First-principles data

crystal  symmetry  case  theory  remark  result
copper (Cu)  Fm3̄m, no. 225  freestanding 1.07-nm-thick (100)-oriented thin film, slab of 6 atomic layers, ordered N adlayer (7.8 atoms/nm²) on the top surface  r2SCAN  this method missed its lab check on elements' work functions; the adsorbed layer is unstable against desorbing as molecules  average work function of the top and bottom surfaces 4.65 eV
alpha-quartz SiO2  P3221  Al on Si's site next to interstitial K, charge 0, atom: O with 1 Si at 1.58 Å, 1 Al at 1.76 Å and 1 K at 2.38 Å, 1.8 Å from the defect  r2SCAN  -  QTAIM atomic charge of O in the ground state -1.62 e; Δq_Bader(O) relative to the pristine bulk 0.00 e
hafnia (HfO₂)  Pca2₁, no. 29  indium dopant on a hafnium site, charge 0, spin 1/2, about C1 symmetry, nucleus: O with 3 Hf at 2.05 to 2.15 Å, 4.92 Å from the atom with the most spin  DD-PBE0 on HSE06 geometries  a lower, rearranged state exists; the electron may be partly the host's own  isotropic hyperfine parameter a for ¹⁷O -3.22 MHz; ¹⁷O anisotropic hfi parameter (A∥ − a)/2 -4.40 MHz; eQV_zz/h at the ¹⁷O nucleus 1.20 MHz; spin density integrated over the atom's Voronoi cell 0.025 electrons
P21/c ZrO₂ with 6.25% of the cations replaced by La and 6.25% by Nb  -  εxx = εyy = -2% referred to the polar phase's (001) plane, this phase's own lowest-energy orientation, one SQS realization, Zr₂₈La₂Nb₂O₆₄  r2SCAN  not checked against measurements  relative energy (polar Pca2_1 film = 0) -22.6 meV per formula unit
reaction Rh(EtCp)(chd)* + O* → Rh(cyclo[C(CHCH3)CHCHCHCH])(chd)* + OH* on Rh(100)  -  chd: 1,3-cyclohexadiene  harmonic transition-state theory on optB88-vdW//rev-vdW-DF2  the same calculation in rev-vdW-DF2 missed its lab check on barriers  common logarithm of the rate constant of the forward reaction in s⁻¹ per site, at 200 °C and unit coverages 4.6; common logarithm of the rate constant of the forward reaction in s⁻¹ per site, at 300 °C and unit coverages 6.0; common logarithm of the rate constant of the forward reaction in s⁻¹ per site, at 400 °C and unit coverages 7.0
amorphous InGaZnO4 of low density (4.75 g/cm³)  -  O atom (neighbours Ga at 1.84 Å (which has 4 O), Zn at 1.94 Å (4 O), In at 2.12 Å (5 O)), defect-free, quenched sample 8, 1 eV broadening, energy scale calibrated to ZnO's measured peak  LAK with a full core hole on r2SCAN geometries  such values missed their lab check; a learned potential made the glass  oxygen K-edge XAS onset (0.25 Mb cross-section threshold) 531.79 eV; absorption-weighted mean photon energy ⟨E⟩ at the O K edge from 528 to 548 eV 538.53 eV; oxygen K-edge absorption peak energy (1st of 3 peaks) 533.2 eV; position of the 2nd of 3 oxygen K-edge absorption peaks 537.6 eV; hν at O K-edge XAS peak 3 of 3 545.8 eV
the gas-phase ligand exchange WH2(CH3)4 + SiH4 → WH3(CH3)3 + SiH3CH3  -  -  r2SCAN-D4//ωB97X-D3(BJ)  not checked against measurements; part of the path wasn't followed, so the barrier may be higher  enthalpy of activation at 298 K (singlet pathway, from separated reactants) 38.4 kJ/mol
isolated W(ads) on biaxially strained Ti(0001) (ε = −1.5%, compressive)  -  -  RPBE  the same calculation in r2SCAN+rVV10 missed its lab check on metal adatoms; functionals disagree on its spin  adsorption energy relative to the free atom (negative = bound) -5.441 eV
gaseous SiMe2(NEt2)  -  name: (diethylamido)dimethylsilicon  G0W0@ωB97X-D3(BJ)//ωB97X-D3(BJ)  not checked against measurements  ionization energy of occupied level 7, counted from the highest, degenerate levels grouped 12.3 eV; ionization energy of occupied level 8, counted from the highest, degenerate levels grouped 12.8 eV; ionization energy of occupied level 9, counted from the highest, degenerate levels grouped 13.1 eV; ionization energy of occupied level 10, counted from the highest, degenerate levels grouped 13.8 eV; ionization energy of occupied level 11, counted from the highest, degenerate levels grouped 14.1 eV; ionization energy of occupied level 12, counted from the highest, degenerate levels grouped 14.3 eV
the reaction N2O* → NO* + N* on Mo(110) precovered with 4.5 N(CH3)2 per nm²  -  1.12 nm² cell  r2SCAN+rVV10//rev-vdW-DF2  the same calculation in rev-vdW-DF2 missed its lab check on clean surfaces' barriers; the layer rearranges into a higher form than its reference, and a lower one may exist; any barrier to entering the layer is left out; no saddle, as the path falls straight to the products  Ea,app along the proposed path (gas-phase reactant as reference) -2.17 eV
boron nitride (BN)  F4̄3m, no. 216  rhodium dopant on a boron site  r2SCAN with HSE06 band edges  such peaks were too low in GaN  peak photon energy emitted if electron capture by the +1 charge state is radiative 2.74 eV
baddeleyite (zirconium dioxide)  -  complex formed by a chlorine dopant on an oxygen site and a strontium dopant on a zirconium site, charge -2, spin 1/2, on the O site with 3 Zr at a mean 2.09 Å, about C1 symmetry, nucleus: O with 4 Zr at 2.14 to 2.30 Å, 3.75 Å from the atom with the most spin  HSE06  -  principal component of A(¹⁷O) with the smallest absolute value 1.35 MHz; ¹⁷O A-tensor eigenvalue of intermediate magnitude 1.51 MHz; ¹⁷O A-tensor eigenvalue of largest magnitude -5.21 MHz; core-polarization contribution to the ¹⁷O isotropic hyperfine coupling constant 1.42 MHz
dissociation of SiHCl₃* into SiHCl₂* and Cl* on the Si-terminated (112) surface of tetragonal WSi₂ precovered with 8.0 Cl atoms/nm²  -  supercell area of 1.24 nm²  harmonic transition-state theory on rev-vdW-DF2  this method missed its lab check on clean surfaces' barriers; the surface itself rearranges; the layer rearranges into a lower form than its reference; the layer has a lower arrangement that the search missed; counts from the reactant's rearranged layer; the top may be too high, as its layer is in a higher form than the reactant's; may include a further rebuilding of the surface  log10 kf(200 °C) in s⁻¹ -27.0; log10 kf(300 °C) in s⁻¹ -20.2; log10 kf(400 °C) in s⁻¹ -15.4
reaction of MoO(OH)₂Cl₂ with H₂O to form MoO(OH)₃Cl and HCl in the gas phase  -  -  ωB97X-D3(BJ)  -  entropy of reaction at 298 K and 1 bar 0.0 J/(mol K); change in zero-point energy on reaction -8.0 kJ/mol
hydroxylated α-Al₂O₃(11̄02) surface with 4.1 terminal and 4.1 bridging OH groups per nm²  -  surface O atom (bonded to 3 Al, and to Hf of the adsorbate; 1.2 Å below the adsorbate-free surface's top heavy atom) beside intact adsorbed HfCl4, θ = 0.82 nm⁻²  r2SCAN ΔSCF on r2SCAN+rVV10 geometries  its lab check passed, but had no case like this; a bond of the surface opens  O 1s core ionization energy (relative to the vacuum level of the surface with no adsorbate, calibrated using one experimental peak) 535.59 eV; ΔBE(O 1s) vs. the substrate peak -0.23 eV; initial-state contribution to the O 1s core-level shift relative to the substrate peak 0.16 eV; O 1s XPS shift due to final-state effects, measured from the substrate's own peak -0.39 eV
bare AlN(101̄0) slab  -  etch step NF3(g) → 3 F (each on 1 Al) + N (on 1 Al and 1 N), with the surface's Al-N formed, and Al-N, Al-N and Al-N parted (NF3 breaking its N-F bond), cell area 0.93 nm²  r2SCAN+rVV10  crowded by its periodic images  highest occupied level of the slab relative to the vacuum level before reaction -5.85 eV; vacuum-referenced lowest unoccupied eigenvalue of the slab prior to the step -2.73 eV; Δμ⊥ per cell (initial surface → adsorbed products, outward positive) -0.68 e Å
one Nb atom on free-standing graphene with a divacancy rebuilt as three pentagons and three heptagons  -  -  r2SCAN+rVV10  not checked against measurements  out-of-plane migration barrier through the layer from the landing site 3.21 eV
β-gallium(III) oxide  C2/m, no. 12  complex formed by a nitrogen dopant on an oxygen site and a vacant gallium site, Ga site with 4 O neighbours at a mean 1.84 Å and O site with 3 Ga neighbours at a mean 1.87 Å, magnetic moment 2 μ_B at q = 0 and 1 μ_B at q = -1  HSE06 + one-dimensional multiphonon theory  one charge is never the lowest (negative U); such values missed their lab check badly, and real capture can be far faster  electron capture cross-section σn at 300 K via direct multiphonon emission, defect charge q = 0 before capture 5e-16 cm²; electron capture cross-section σn at 150 K via direct multiphonon emission, defect charge q = 0 before capture 6.7e-16 cm²; electron capture cross-section σn at 450 K via direct multiphonon emission, defect charge q = 0 before capture 4e-16 cm²; nonradiative electron capture coefficient at 300 K, direct multiphonon emission, for a center initially in charge state 0 1.1e-08 cm³/s; Ea of the electron capture cross section around 300 K, defect initially in charge state 0 -0.01 eV
CH₃C(O)CHC(CH₂)O ligand transfer from adsorbed Ir(CH₃C(O)CHC(CH₂)O)(acac) to the Ir(100) surface leaving adsorbed Ir(acac)  -  acac: acetylacetonate  rev-vdW-DF2  this method missed its lab check; the barrier may be far too high, as the path may not begin at the reactant's lowest pose  activation energy from the adsorbed reactant 1.19 eV
gas-phase reaction HfI4 + Si(OSiH3)3 → HfI3 + SiI(OSiH3)3  -  second reactant: a molecular model of an E′ centre, which is a threefold Si with an unpaired electron; surface modeled: silica  ωB97M-V//ωB97X-D3(BJ)  not checked against measurements; strong spin-orbit coupling is left out  ΔG of reaction at 100 °C and 1 bar -10.0 kJ/mol; ΔG of reaction at 200 °C and 1 bar -11.2 kJ/mol; ΔG of reaction at 300 °C and 1 bar -12.6 kJ/mol; ΔG of reaction at 400 °C and 1 bar -14.0 kJ/mol
HfAl₂O₅ in non-crystalline form  -  one Kr atom, at one cell's bottleneck, in a ring of 1 Al, 4 Hf and 5 O atoms, centred 1.61 Å from the nearest atom of the undisturbed glass, closest contact Kr to Al 2.43 Å, at the transition state  r2SCAN+rVV10  a learned potential made the glass; bonds of the glass change; a lower path may be missing  largest harmonic wavenumber of the guest species with the host immobilized 260 cm^-1; 2nd highest harmonic vibrational wavenumber of the guest in the rigid glass 190 cm^-1
the reaction Mo(PF3)6* → Mo(PF3)5* + PF3* on Si-terminated hexagonal MoSi2(10-11)  -  -  harmonic transition-state theory on rev-vdW-DF2  this method missed its lab check on barriers  log10 of the reactive sticking probability at 300 °C -12.1
wurtzite zinc(II) oxide  -  phosphorus dopant on an oxygen site, net spin moment: 1 μB for charge 0, 0 μB for charge -1  r2SCAN + one-dimensional multiphonon theory with HSE06 coupling  other routes probably dominate; such values missed their lab check badly, and real capture can be far faster  electron capture cross-section σn at 300 K via direct multiphonon emission, defect charge q = 0 before capture 1.1e-18 cm²
amorphous indium gallium zinc oxide with an atomic ratio of In:Ga:Zn = 2:1:2  -  Ga atom (bonded to 4 O; 2.76 Å from the defect) at interstitial H (charge +1; as a hydroxyl; nearest metals Zn at 2.4 Å, Zn at 2.4 Å, In at 2.5 Å, In at 2.6 Å and Ga at 2.7 Å)  r2SCAN  not checked against measurements; a learned potential made the glass; without the cell's charged background, about 0.2 eV higher per unit of positive charge; with the core hole its sign may differ  initial-state Ga 1s core-level shift (CLS) from the mean Ga binding energy in the defect-free film 0.32 eV; initial-state chemical shift of the Ga 1s XPS binding energy from the same atom's defect-free value 0.15 eV